Calculated properties

formula, functional, result
Al(N(CH3)2)F surface species on RhAl(110) whose outermost layer consists of Al and Rh atoms, rev-vdW-DF2, "d_min(Al–Rh), adsorbate Al to surface Rh 2.54 angstrom; nearest-neighbour distance from adsorbate Al to surface Al 2.71 angstrom; d_min(N–Al), adsorbate N to surface Al 2.05 angstrom; aluminum–nitrogen bond length in the adsorbate 1.94 angstrom; carbon–nitrogen bond length in the adsorbate 1.48 angstrom; aluminum–fluorine bond length in the adsorbate 1.68 angstrom"
Rh(111) with adsorbed Al(CH3), rev-vdW-DF2, "d_min(Al–Rh), adsorbate Al to surface Rh 2.47 angstrom; aluminum–carbon bond length in the adsorbate 1.96 angstrom; carbon–hydrogen bond length in the adsorbate 1.10 angstrom"